First-principles data

With r2SCANh, we obtain for FeGa3N4 [No. 25] an energy gap at the r²SCANh level of 2.96 eV and a minimum direct gap minus fundamental gap from r2SCANh of 0.09 eV.